First-principles data

At the G₀W₀@HSE06 with spin-orbit coupling level, CdSn2 (space group R-3m) (start: HSE06) shows a margin of the class by G0W0 of 0.14 eV, an inversion energy by G0W0 (negative if inverted) of 0.14 eV and a lasting inversion energy by G0W0 of 0.14 eV.
At the G0W0's levels and their symmetry (from r2SCAN, with HSE06's spin-orbit coupling) level, ScNiAs (space group Pnma) (start: r²SCAN) shows a margin of the class by G0W0 of 0.90 eV and an inversion energy by G0W0 (negative if inverted) of -1.30 eV.
According to G₀W₀@HSE06 with spin-orbit coupling, AgAs<sub>3</sub> (space group I-42d) (start: HSE06) has a margin of the class by G0W0 of 0.52 eV, an inversion energy by G0W0 (negative if inverted) of -0.62 eV and a lasting inversion energy by G0W0 of -0.52 eV.
According to G₀W₀@HSE06 with spin-orbit coupling, PbHgO3 (space group R-3) (start: HSE06) has a margin of the class by G0W0 of 0.18 eV, an inversion energy by G0W0 (negative if inverted) of 0.18 eV and a lasting inversion energy by G0W0 of 0.18 eV.